Computed values

## near-interface V_O at Si(001)/SiO$_2$, interface model 2, 0.8 Å into the Si from interface 1, at a site bonded to 2 Si
HISS results
remark: one site in one model; shallow levels aren't counted
charge state of lowest formation energy over the whole Si band gap: 0.00 e